First-principles data

| crystal | case | functional | remark | result |
|---|---|---|---|---|
| bare Mo(110) slab | inhibitor layer of 1-hexyne (bound by BuCCH → C6H9* + ½ H2), A = 1.54 nm² per cell | r2SCAN+rVV10 | this method missed its lab check on layers' densities and losses | mean reaction energy of the molecules added between 3.9 and 4.6 per nm² -2.85 eV; mean reaction energy of the molecules added between 4.6 and 5.2 per nm² -2.15 eV; mean reaction energy of the molecules added between 5.2 and 5.9 per nm² -2.22 eV; mean reaction energy of the molecules added between 5.9 and 6.5 per nm² -0.30 eV |
| unmodified ruthenium (0001) | ordered monolayer of the thiol C12H10S (R-SH → RS* + ½ H2, R = biphenyl-4-yl) | rev-vdW-DF2 | not checked against measurements; a small difference, which magnifies errors | reaction energy ΔEr per molecule inserted into the monolayer (from 3.17 to 3.97 molecules/nm², negative if downhill) -2.9 eV; reaction energy ΔEr per molecule inserted into the monolayer (from 3.97 to 4.54 molecules/nm², negative if downhill) -1.8 eV |
| amorphous HfO2 with 6.7 OH per 100 Å² of surface | inhibitor layer of benzenethiol (bound by PhSH + OH* → C6H5S* + H2O), A = 1.19 nm² per cell | r2SCAN+rVV10 | this method missed its lab check on layers' densities and losses; one patch of a glass that a learned potential made; the full layer is unfavourable at 200 °C and 100 Pa | mean reaction energy of the molecules added between 3.3 and 4.2 per nm² 0.41 eV; mean reaction energy of the molecules added between 4.2 and 5 per nm² 1.46 eV |
| pristine Cu2O(111) | ordered monolayer of the thiol C8H18S (R-SH → RS* + H*, R = octyl, H* on a surface anion) | r2SCAN+rVV10 on rev-vdW-DF2 geometries | not checked against measurements; a non-stoichiometric surface may be more stable; a small difference, which magnifies errors; at one density or more, the molecules pull a cation off the surface, and may etch it; at one density or more, includes a rearrangement of the surface | reaction energy ΔEr per molecule inserted into the monolayer (from 3.23 to 4.84 molecules/nm², negative if downhill) -2.3 eV |
| unmodified silver (111) | ordered monolayer of the thiol C6H6S (R-SH → RS* + ½ H2, R = phenyl) | rev-vdW-DF2 | not checked against measurements; without the metal adatoms that real thiolates bind; a small difference, which magnifies errors | reaction energy ΔEr per molecule inserted into the monolayer (from 3.47 to 3.97 molecules/nm², negative if downhill) -0.9 eV; reaction energy ΔEr per molecule inserted into the monolayer (from 3.97 to 4.63 molecules/nm², negative if downhill) -1.0 eV |
| methyl-terminated amorphous SiO2 with residual OH (2.8 Si-CH3 and 1.4 OH per nm²), a model of SiOCH | inhibitor layer of acetic acid (bound by AcOH + OH* → C2H3O2* + H2O), A = 1.45 nm² per cell | optB88-vdW//r2SCAN+rVV10 | r2SCAN+rVV10 missed its lab check on layers' densities and losses; another form might fill its gaps; one patch of a glass that a learned potential made; the slab may have a lower form | mean reaction energy of the molecules added between 0 and 0.7 per nm² -0.03 eV; mean reaction energy of the molecules added between 0.7 and 1.4 per nm² 0.71 eV |
| clean TiN(100) surface | inhibitor layer of pentanenitrile (bound by BuCN → C5H8N* + ½ H2), A = 1.78 nm² per cell | r2SCAN+rVV10 | this method missed its lab check on layers' densities and losses | mean reaction energy of the molecules added between 0 and 0.6 per nm² -1.24 eV; mean reaction energy of the molecules added between 0.6 and 1.1 per nm² -1.28 eV; mean reaction energy of the molecules added between 1.1 and 1.7 per nm² -1.27 eV; mean reaction energy of the molecules added between 1.7 and 2.2 per nm² -1.39 eV; mean reaction energy of the molecules added between 2.2 and 2.8 per nm² -1.18 eV; mean reaction energy of the molecules added between 2.8 and 3.4 per nm² -0.45 eV |
| unmodified copper (111) | ordered monolayer of the thiol C6H5F9S (R-SH → RS* + ½ H2, R = 1H,1H,2H,2H-perfluorohexyl) | rev-vdW-DF2 | not checked against measurements; without the metal adatoms that real thiolates bind; a small difference, which magnifies errors | reaction energy ΔEr per molecule inserted into the monolayer (from 2.60 to 3.04 molecules/nm², negative if downhill) -2.4 eV; reaction energy ΔEr per molecule inserted into the monolayer (from 3.04 to 3.64 molecules/nm², negative if downhill) -1.3 eV |